PBE+D3(BJ) run on CdSnMgO3 (P4mm), at 2 GPa finished: theoretical electronic band gap = 0.96 eV
PBE run on hexagonal Co₃Si (P6₃/mmc), spins alternating (0001) planes finished: theoretical electronic band gap = 0.00 eV; vs lab value: Co3Si (phase not stated): band gap 0 eV (metallic, no gap)
PBE run on In2GaNAs2 (P3m1), at 6 GPa finished: theoretical electronic band gap = 0.00 eV
SCAN run on hexagonal MoSTe (P6₃mc) finished: theoretical electronic band gap = 0.45 eV
GW (G0W0@PBE) run on monoclinic ordered Ge₀.₂₅Si₀.₇₅O₂ (C2), at 16 GPa finished: theoretical electronic band gap = 7.69 eV
HSE06@PBE run on rhombohedral LiInNCl (R3m) finished: theoretical electronic band gap = 2.00 eV
PBEsol run on cubic Cs₂SeBr₆ (Fm3̄m), -1% biaxial strain in the (001) plane finished: theoretical electronic band gap = 1.66 eV
PBE run on ScBa2NbO6 (P4/mmm), +4.5% biaxial strain in the (001) plane, other dimensions held finished: theoretical electronic band gap = 0.65 eV
revPBE run on CrFeBr₆, 2D slab, -0.8% biaxial strain in its plane (remark: not the ground state) finished: theoretical electronic band gap = 0.34 eV
PBE+D3 run on trigonal SnZn₅S₆ (P3m1) finished: theoretical electronic band gap = 0.42 eV
r2SCAN run on orthorhombic Ag₂CuSn (Pmn2₁), -0.5% biaxial strain in the (001) plane finished: theoretical electronic band gap = 0.00 eV
RPBE run on monoclinic LaYRu₄Sb₄ (C2/m), +1.5% uniaxial strain along [001], other dimensions held finished: theoretical electronic band gap = 0.00 eV